Sc4SeN3 in Pm-3m by GGA-PBEsol (remark: doubtful: the cell and its end members may not have kept one structure) -> energy of mixing from ScSe and ScN in the Fm-3m structure 431.2 meV/atom
cubic Sc4Se3N in No. 221 by r²SCAN (remark: doubtful: it includes the strain energy of another functional's geometry) -> energy of mixing from ScSe and ScN in the Fm-3m structure 352.5 meV/atom
tetragonal Sc2SeN in No. 123 by GGA-PBEsol (remark: doubtful: the cell and its end members may not have kept one structure) -> energy of mixing from ScSe and ScN in the Fm-3m structure 511.1 meV/atom